Simulation summary

According to r2SCAN, Ba<sub>3</sub>Sr<sub>3</sub>As<sub>2</sub>PBr<sub>3</sub> [Cm] has a static dielectric constant ε<sub>0</sub> of 12.

At the PBEsol level, ordered Rb<sub>0.8</sub>Na<sub>0.2</sub>H [R-3m] shows a static dielectric constant ε<sub>0</sub> of 14.

At the r2SCAN level, BeCd4Se5 [I-4] shows a static dielectric constant ε<sub>0</sub> of 10.

At the r2SCAN level, ordered K<sub>0.5</sub>Na<sub>0.5</sub>SnBr<sub>3</sub> [R3] shows a static dielectric constant ε<sub>0</sub> of 10.

According to r2SCAN+D3(BJ)-ATM, Rb2AgRhH6 [P-3m1] (-4.5% biaxial strain in the (0001) plane) has a static dielectric constant ε<sub>0</sub> of 7.

According to r2SCAN, scheelite-type ScVO<sub>4</sub> [I4<sub>1</sub>/a] ((110) biaxial strain, ε = -1%) has a static dielectric constant ε<sub>0</sub> of 22.

At the r2SCAN+D3(BJ) level, RbBrF<sub>2</sub> [R-3m] (under biaxial strain of -2.25% in the (0001) plane, other dimensions fixed) shows a static dielectric constant ε<sub>0</sub> of 5.

According to PBEsol, Mg<sub>6</sub>SeS<sub>5</sub> [P-62m] has a static dielectric constant ε<sub>0</sub> of 14.